Calculated properties

PBEsol run on bismuth antimonide (BiSb) (P2/c, monoclinic), (0 0 1)-oriented surface, 6.4 Å thick film finished: work function = 3.80 eV
SCAN run on PbS₆Si₂Sn (R3, rhombohedral) (remark: doubtful: it includes the strain energy of another functional's geometry) finished: formation energy = -0.49 eV per atom